Q: What does transition-state theory on rev-vdW-DF2//r2SCAN+rVV10 give for the reaction Ge2H6(g) → GeH3* + GeH3* (dissociative adsorption; GeH3 goes to the Ge atom and GeH3 to the Si atom) at the two atoms of one dimer (bare Ge and bare Si) on otherwise H-covered Ge(001)-2×1 (2.56 nm² cell) (remark: r2SCAN+rVV10 missed its lab check on barriers)?
A: The log₁₀ of the rate of crossing the barrier from the gas, per free site, in s⁻¹, at p = 1 Torr and T = 300 °C is -1.2, the log₁₀ of the rate of crossing the barrier from the gas, per free site, in s⁻¹, at p = 1 Torr and T = 400 °C is -0.8, the log₁₀ of the rate of crossing the barrier from the gas, per free site, in s⁻¹, at p = 1 Torr and T = 500 °C is -0.5, the lg(k/s⁻¹), adsorbed state → TS, at 300 °C is 5.6, the lg(k/s⁻¹), adsorbed state → TS, at 400 °C is 6.6 and the lg(k/s⁻¹), adsorbed state → TS, at 500 °C is 7.4.

Task: estimate the transition-state theory on HSE06-D3(BJ)//r2SCAN+rVV10 result for the etch step (*O)3Si(CH3) + H2O(g) → (*O)2Si(CH3)(OH) + *OH (H2O breaking the Si-O back bond) on SiO₂ (amorphous, Si-CH₃ coverage 4.1 nm⁻²) (initial coordination shell of the reacting Si: 3 O at 1.62, 1.64 and 1.67 Å plus 1 C at 1.85 Å, scissile bond 1.62 Å, supercell area 1.45 nm²) (remark: r2SCAN+rVV10 missed its lab check on barriers; may include the release of crowding strain; one patch of a glass that a learned potential made; one site of one small amorphous model).
Answer: base-10 logarithm of the reaction rate in s⁻¹ per unoccupied site, starting from the gaseous reactant at 1 Torr and 25 °C -18.0, base-10 logarithm of the reaction rate in s⁻¹ per unoccupied site, starting from the gaseous reactant at 1 Torr and 250 °C -9.4, base-10 logarithm of the reaction rate in s⁻¹ per unoccupied site, starting from the gaseous reactant at 1 Torr and 600 °C -4.7, log₁₀[k(25 °C)/s⁻¹] for reaction from the adsorbed complex -13.8, log₁₀[k(250 °C)/s⁻¹] for reaction from the adsorbed complex -3.2 and log₁₀[k(600 °C)/s⁻¹] for reaction from the adsorbed complex 2.4

Q: What does transition-state theory on rev-vdW-DF2//r2SCAN+rVV10 give for the etch step (*Si)2(*SiH)SiH + Cl2(g) → (*Si)2SiHCl + *SiHCl (Cl2 breaking the Si-Si dimer bond) on Si(100)-(2×1) passivated with one H per dimer atom (two per dimer) (1.18 nm² supercell) (remark: r2SCAN+rVV10 missed its lab check on barriers; a lower path may exist)?
A: The log10 of the rate per vacant site in s⁻¹ for barrier crossing from the gas phase, 1 Torr and 25 °C is 2.4, the log10 of the rate per vacant site in s⁻¹ for barrier crossing from the gas phase, 1 Torr and 250 °C is 2.6, the log10 of the rate per vacant site in s⁻¹ for barrier crossing from the gas phase, 1 Torr and 600 °C is 2.9, the log10 of the rate coefficient in s⁻¹ for crossing the activation barrier from the adsorbed state, 25 °C is 9.1 and the log10 of the rate coefficient in s⁻¹ for crossing the activation barrier from the adsorbed state, 250 °C is 10.4.

Q: What does transition-state theory on RPBE//r2SCAN+rVV10 give for the reaction SiHCl3(g) → SiHCl2* + Cl* (dissociative adsorption) at the two atoms of one dimer (bare Si and bare Si) on Si(001)-(2×1) with H on the surrounding sites and one C atom in the nearest non-bonded equivalent top-layer site (2.36 nm² supercell) (remark: r2SCAN+rVV10 missed its lab check on barriers)?
A: The log₁₀ of the rate of crossing the barrier from the gas, per free site, in s⁻¹, at p = 1 Torr and T = 400 °C is -2.4, the log₁₀ of the rate of crossing the barrier from the gas, per free site, in s⁻¹, at p = 1 Torr and T = 600 °C is -1.5, the log₁₀ of the rate of crossing the barrier from the gas, per free site, in s⁻¹, at p = 1 Torr and T = 800 °C is -0.9 and the log₁₀ of the rate of crossing the barrier from the gas, per free site, in s⁻¹, at p = 1 Torr and T = 1000 °C is -0.5.

Task: estimate the transition-state theory on HSE06-D3(BJ)//r2SCAN+rVV10 result for the etch step CCl4(g) → CCl3 (near the surface, with no covalent bond to it) + Cl (on 1 Hf), where the CCl3 is held as a cation (CCl4 breaking its C-Cl bond) on bare (1̄11) surface of monoclinic HfO₂ (1.31 nm² supercell) (remark: not checked against measurements; the saddle may be that of another motion).
Answer: log10 of the rate per vacant site in s⁻¹ for barrier crossing from the gas phase, 1 Torr and 250 °C -2.5, log10 of the rate per vacant site in s⁻¹ for barrier crossing from the gas phase, 1 Torr and 600 °C -0.7, log10 of the rate coefficient in s⁻¹ for crossing the activation barrier from the adsorbed state, 25 °C -8.0, log10 of the rate coefficient in s⁻¹ for crossing the activation barrier from the adsorbed state, 250 °C 0.9 and log10 of the rate coefficient in s⁻¹ for crossing the activation barrier from the adsorbed state, 600 °C 5.7

Q: What does transition-state theory on RPBE//r2SCAN+rVV10 give for the etch step (*Ge)(*GeH)2GeH + HCl(g) → (*Ge)(*GeH)GeHCl + *GeH2 (HCl breaking the Ge-Ge chain bond) on Ge(110) with a single hydrogen atom chemisorbed on each first-layer germanium atom (cell area 1.36 nm²) (remark: r2SCAN+rVV10 missed its lab check on barriers)?
A: The base-10 logarithm of the reaction rate in s⁻¹ per unoccupied site, starting from the gaseous reactant at 1 Torr and 25 °C is -29.9, the base-10 logarithm of the reaction rate in s⁻¹ per unoccupied site, starting from the gaseous reactant at 1 Torr and 250 °C is -15.5 and the base-10 logarithm of the reaction rate in s⁻¹ per unoccupied site, starting from the gaseous reactant at 1 Torr and 600 °C is -7.8.

Task: estimate the transition-state theory on ωB97M-V//r2SCAN+rVV10 result for the reaction N-AlCl2* + NH3 → N-AlCl(NH2)* + HCl (co-reactant's ligand exchange; following N-H* + AlCl3 → N-AlCl2* + HCl; the grafted Al is bonded to one N and two NH2 of the surface) on β-phase Si₃N₄(0001) with surface group densities of 6.0 nm⁻² (NH₂) and 6.0 nm⁻² (NH) (1.50 nm² supercell) (remark: r2SCAN+rVV10 missed its lab check on barriers; the products lie above the transition state).
Answer: log₁₀ of the rate of crossing the barrier from the gas, per free site, in s⁻¹, at p = 1 Torr and T = 100 °C -3.3, log₁₀ of the rate of crossing the barrier from the gas, per free site, in s⁻¹, at p = 1 Torr and T = 200 °C -2.1, log₁₀ of the rate of crossing the barrier from the gas, per free site, in s⁻¹, at p = 1 Torr and T = 300 °C -1.3, log₁₀ of the rate of crossing the barrier from the gas, per free site, in s⁻¹, at p = 1 Torr and T = 400 °C -0.7, log10(k/s⁻¹) from an intermediate at 100 °C 2.0 and log10(k/s⁻¹) from an intermediate at 200 °C 4.2